Q: What does HSE06 give for interstitial H near Si3N4 on polar Al0.25Ga0.75N faces (interface 2: Si3N4 on the (000-1) N-terminated face of Al0.25Ga0.75N, site 5.8 Å into the Al0.25Ga0.75N, bonded to 1 N at q = +1, to 3 Al at q = -1) (remark: one site in one model; one charge is only metastable; the H stays a proton, with its electrons on the stack's own atoms; this method missed its lab check)?
A: The energy of the +1/0 transition level relative to the valence-band edge of Al0.25Ga0.75N is 4.66 eV, the E_CBM(Al0.25Ga0.75N) − ε(+1/0) is -0.94 eV, the ε(+1/0) − E_VBM, a-Si3N4 is 4.26 eV and the CTL (+1/0) depth below the a-Si3N4 CBM is 0.18 eV.